{"compound": "CuAu-I ordered GaInAs2", "space_group": "P-4m2", "system": "Ga-site Be, net charge -1 e, In/Ga ordering on alternate (001) planes, unlike the near-random real alloy", "method": "r²SCAN", "remark": "such values missed their lab check, which had only other elements; one k-point can split like atoms by about 0.3 eV", "initial-state Ga 2p binding-energy shift from the perfect crystal (mean over 4 atoms 4.1 Å from the defect's centre) [eV]": -0.23, "initial-state In 3d binding-energy shift from the perfect crystal (mean over 8 atoms 4.1 Å from the defect's centre) [eV]": -0.24}
{"compound": "wurtzite GaN", "space_group": "P63mc", "system": "B on Ga's site next to Sc on Ga's site, charge 0", "method": "r²SCAN", "remark": "such values missed their lab check, which had only other elements", "initial-state Ga 2p binding-energy shift from the perfect crystal (mean over 4 atoms 2.7 Å from the defect's centre) [eV]": 0.09, "initial-state Ga 2p binding-energy shift from the perfect crystal (mean over 2 atoms 4.1 Å from the defect's centre) [eV]": 0.08, "initial-state Ga 2p binding-energy shift from the perfect crystal (one atom 4.4 Å from the defect's centre) [eV]": 0.05}
{"compound": "zinc-blende GaAs", "system": "As–C defect pair (As_Ga–C_As), q = +1", "method": "r²SCAN", "remark": "such values missed their lab check, which had only other elements; one k-point can split like atoms by about 0.3 eV", "initial-state Ga 2p binding-energy shift from the perfect crystal (mean over 3 atoms 2.6 Å from the defect's centre) [eV]": 0.37, "initial-state Ga 2p binding-energy shift from the perfect crystal (mean over 3 atoms 5.2 Å from the defect's centre) [eV]": 0.41}